DFT results

EAM (force field) run on TiPt4Cu (#216) finished: bulk elastic modulus = 157 GPa
BEEF-vdW run on PdSe (P63/mmc) finished: bulk elastic modulus = 98 GPa
GGA-PBEsol run on Sc2TiN3 (#63) finished: bulk elastic modulus = 240 GPa
r²SCAN run on Pb2HgS2Te (Cm) finished: bulk elastic modulus = 24 GPa
SevenNet-0 (machine-learned potential) run on CrV2ZnN (#123), at the lattice parameters of CrFe2ZnN finished: bulk elastic modulus = 352 GPa
SevenNet-0 (machine-learned potential) run on Ba2Mn3O5 (#71) finished: bulk elastic modulus = 79 GPa
GGA-PBEsol run on TaWC2 (#44), at the lattice parameters of TaWN2 finished: bulk elastic modulus = 419 GPa
PET-OMat-S (machine-learned potential) run on AgCu8 (#12) finished: bulk elastic modulus = 133 GPa
r²SCAN run on Ir3Pd (#59), at the lattice parameters of Co3Pd finished: bulk elastic modulus = 773 GPa
PET-OMat-S (machine-learned potential) run on Mn3Ni (#223) finished: bulk elastic modulus = 122 GPa
SevenNet-0 (machine-learned potential) run on Co5NiCu (#107) finished: bulk elastic modulus = 197 GPa
PET-OMat-S (machine-learned potential) run on Ag2TiS3 (#36) finished: bulk elastic modulus = 50 GPa